Computed values

At the r²SCAN level, HgMg₂Te₃ (space group No. 9) shows an electronic part of the relative permittivity at the r²SCAN level of 6.61. According to r²SCAN, ZnLiKS₂ (space group No. 119) has an electronic part of the relative permittivity at the r²SCAN level of 4.13. According to r²SCAN, cubic MoAg₂O₄ has an electronic part of the relative permittivity at the r²SCAN level of 4.81. At the r²SCAN level, V₃AgO₈ (space group No. 11) shows an electronic part of the relative permittivity at the r²SCAN level of 6.12. According to r²SCAN, ZrBa₆O₈ (space group No. 225) has an electronic part of the relative permittivity at the r²SCAN level of 3.67. At the r²SCAN level, GaCd₂CuTe₄ (space group No. 121) shows an electronic part of the relative permittivity at the r²SCAN level of 9.49. At the r²SCAN level, AlZn₂CuTe₄ (space group No. 121) shows an electronic part of the relative permittivity at the r²SCAN level of 8.23. According to r²SCAN, Zr3O3N2 (space group Cmcm) has an electronic part of the relative permittivity at the r²SCAN level of 5.36. According to r²SCAN, Ca₂Ge (space group No. 62) has an electronic part of the relative permittivity at the r²SCAN level of 12.75. At the r²SCAN level, ordered Mg₀.₆Hg₀.₄Se (space group No. 119) shows an electronic part of the relative permittivity at the r²SCAN level of 6.31. At the r²SCAN level, ordered Mg₀.₇₅Zn₀.₂₅Te (space group No. 121) shows an electronic part of the relative permittivity at the r²SCAN level of 5.55. According to r²SCAN, Ca5Al2Sb6 (space group Pbam) has an electronic part of the relative permittivity at the r²SCAN level of 11.85.